Computed values

Compound; Space group; Case; Functional; Mean density of states in a window of roughly ±0.2 eV centred on E_F [states/eV per atom]
TiTaGe2Si2; C2; (100) surface, 8.5 Å film; DFT (r2SCAN); 0.577